Computed values

A V_{Si} center in Si (charge +1, spin 1/2, about D2d symmetry, nucleus: Si with 4 Si at 2.35 to 2.41 Å, 3.95 Å from the atom with the most spin, mean of 4 alike) was studied in HSE06 hybrid DFT (remark: the ground state is unsure; may not be the lowest state of this charge; not fully relaxed; not the lowest state that a search found; the isotropic part lacks core polarization), where its ²⁹Si HFC Axx (principal value of smallest magnitude) equals -3.65 MHz, its intermediate-magnitude principal value of the ²⁹Si hyperfine tensor equals -4.05 MHz and its largest-magnitude principal component of A(²⁹Si) equals -6.23 MHz.
Within HSE06 hybrid DFT, B on Ge's site next to interstitial H in zinc-blende SiGe (F-43m) (an ordered alloy, charge -1, spin 1/2, about C3v symmetry, nucleus: Si with 4 Ge at 2.40 Å, 8.09 Å from the atom with the most spin, mean of 3 alike) (remark: this charge is never the stable one; probably depends on the cell's size; the isotropic part lacks core polarization) is found to have a ²⁹Si HFC Axx (principal value of smallest magnitude) of -18.6 MHz, an intermediate-magnitude principal value of the ²⁹Si hyperfine tensor of -19.0 MHz and a largest-magnitude principal component of A(²⁹Si) of -20.9 MHz.
Within HSE06 hybrid DFT, a Mg_{Si} center in β-Si₃N₄ (#176) (charge 0, spin 1, about Cs symmetry, nucleus: Si with 4 N at 1.72 to 1.74 Å, 1.74 Å from the atom with the most spin) (remark: the isotropic part lacks core polarization) is found to have a ²⁹Si HFC Axx (principal value of smallest magnitude) of 13.9 MHz, an intermediate-magnitude principal value of the ²⁹Si hyperfine tensor of 14.3 MHz and a largest-magnitude principal component of A(²⁹Si) of 14.6 MHz.
Within HSE06 hybrid DFT, a vacancy of Si in 3C-SiC (F-43m) (3C polytype, charge -1, spin 3/2, about Td symmetry, nucleus: Si with 4 C at 1.88 to 1.89 Å, 3.58 Å from the atom with the most spin, mean of 6 alike) (remark: the isotropic part lacks core polarization) is found to have a ²⁹Si HFC Axx (principal value of smallest magnitude) of 0.24 MHz, an intermediate-magnitude principal value of the ²⁹Si hyperfine tensor of 0.53 MHz and a largest-magnitude principal component of A(²⁹Si) of 0.68 MHz.
Within HSE06 hybrid DFT, a V_{Hf} center in zircon-type HfSiO₄ (charge +2, spin 1, about C2 symmetry, nucleus: Si with 4 O at 1.62 to 1.63 Å, 3.38 Å from the atom with the most spin) (remark: the state is in doubt; the isotropic part lacks core polarization) is found to have a ²⁹Si HFC Axx (principal value of smallest magnitude) of 1.08 MHz, an intermediate-magnitude principal value of the ²⁹Si hyperfine tensor of 1.91 MHz and a largest-magnitude principal component of A(²⁹Si) of 2.01 MHz.
A vacancy of Si next to interstitial H in α-quartz SiO2 (P3221) (charge +1, spin 1, about C1 symmetry, nucleus: Si with 4 O at 1.61 to 1.62 Å, 3.29 Å from the atom with the most spin) was studied in HSE06 hybrid DFT (remark: the isotropic part lacks core polarization), where its ²⁹Si HFC Axx (principal value of smallest magnitude) equals 0.36 MHz, its intermediate-magnitude principal value of the ²⁹Si hyperfine tensor equals 0.36 MHz and its largest-magnitude principal component of A(²⁹Si) equals -0.58 MHz.